First-principles data

## monoclinic Cu<sub>2</sub>CdSnO<sub>4</sub> (copper cadmium tin oxide) [C2/m, no. 12], zinc atom occupying a copper lattice site, 25% Zn doping
PBEsol results
a: 11.89 angstrom
length of lattice vector b: 3.289 angstrom
c-axis lattice parameter: 5.946 angstrom
⟨d<sub>NN</sub>⟩ (dopant site, 2-fold coordination): 1.886 angstrom
relative change in volume per atom: 2.436 %